| formula | space group | case | functional | result | experiment |
|---|---|---|---|---|---|
| cubic ordered NbTiRuAl$_{0.75}$Ga$_{0.25}$ | P$\bar{4}$3m | - | DFT-r2SCAN | D$_{calc}$ 7.444 g cm⁻³; mean NN distance 2.711 angstrom; a 6.295 angstrom; average distance from the Ti site to its 8 nearest neighbors 2.726 angstrom | - |
| orthorhombic IrNb | Pnma | - | DFT-PBEsol | D$_{calc}$ 14.99 g cm⁻³; mean NN distance 2.620 angstrom; a 10.61 angstrom; unit-cell parameter b 4.343 angstrom; c-axis lattice parameter 5.481 angstrom; average first-shell bond length around the Ir site 2.828 angstrom | IrNb (L1_0, P4/mmm): density = 15.2 g/cm³ |
| hexagonal InPt$_{2}$ | P6$_{3}$/mmc | - | DFT-r2SCAN | D$_{calc}$ 16.53 g cm⁻³; mean NN distance 2.694 angstrom; a 4.548 angstrom; c-axis lattice parameter 5.664 angstrom; average distance from the In site to its 11 nearest neighbors 2.858 angstrom | - |
| Pb3Zn3S2Se4 | P-3m1 | - | DFT-r2SCAN | D$_{calc}$ 7.237 g cm⁻³; mean NN distance 2.803 angstrom; a 3.983 angstrom; c-axis lattice parameter 20.00 angstrom; average distance from the Zn site to its 6 nearest neighbors 2.722 angstrom | - |
| cubic C$_{4}$H$_{12}$Br$_{4}$FeP | F$\bar{4}$3m | biaxial ε$_{∥}$ = +2%, (001) plane | r2SCAN+D3(BJ) | D$_{calc}$ 2.266 g cm⁻³; mean NN distance 1.407 angstrom; minimum distance from C to its nearest neighbors 1.090 angstrom; longest center-to-vertex distance in the C coordination polyhedron 1.090 angstrom; relative change in the (001) interplanar spacing -1.169 % | - |
| tetragonal CoCuPt$_{2}$ | P4/mmm | - | DFT-PBEsol | D$_{calc}$ 16.25 g cm⁻³; mean NN distance 2.609 angstrom; a 2.699 angstrom; c-axis lattice parameter 7.190 angstrom; average distance from the Cu site to its 12 nearest neighbors 2.666 angstrom | - |
| Fe3Al4 | C2/m | - | DFT-r2SCAN | D$_{calc}$ 4.711 g cm⁻³; mean NN distance 2.462 angstrom; a 8.754 angstrom; unit-cell parameter b 4.046 angstrom; c-axis lattice parameter 5.848 angstrom; lattice angle β of the conventional cell 110.3 ° | - |
| CdNbO3 | R-3 | - | DFT-PBEsol | D$_{calc}$ 5.781 g cm⁻³; mean NN distance 2.003 angstrom; a 5.259 angstrom; c-axis lattice parameter 18.23 angstrom; average distance from the Cd site to its 3 nearest neighbors 2.387 angstrom | - |
| monoclinic ordered Mg$_{0.6}$Zn$_{0.4}$Se$_{0.2}$Te$_{0.1}$S$_{0.7}$ | Pm | - | DFT-r2SCAN | D$_{calc}$ 3.323 g cm⁻³; mean NN distance 2.418 angstrom; a 6.934 angstrom; unit-cell parameter b 4.012 angstrom; c-axis lattice parameter 16.63 angstrom; lattice angle β of the conventional cell 97.75 ° | - |
| cubic Mn$_{2}$NbW | Pm$\bar{3}$m | - | DFT-r2SCAN | D$_{calc}$ 11.74 g cm⁻³; mean NN distance 2.591 angstrom; a 6.026 angstrom | - |
| orthorhombic ordered PbSe$_{0.5}$Te$_{0.5}$ | Pmn2$_{1}$ | - | r2SCAN+rVV10 | D$_{calc}$ 8.065 g cm⁻³; mean NN distance 3.065 angstrom; a 4.473 angstrom; unit-cell parameter b 12.65 angstrom; c-axis lattice parameter 4.518 angstrom; average distance from the Pb site to its 3 nearest neighbors 3.079 angstrom | - |
| CsCl-type InRh | - | biaxial ε$_{∥}$ = +0.5%, (110) plane | DFT-r2SCAN | D$_{calc}$ 10.89 g cm⁻³; mean NN distance 2.773 angstrom; minimum distance from Rh to its nearest neighbors 2.773 angstrom; longest center-to-vertex distance in the Rh coordination polyhedron 2.793 angstrom; relative change in the (110) interplanar spacing -0.576 % | - |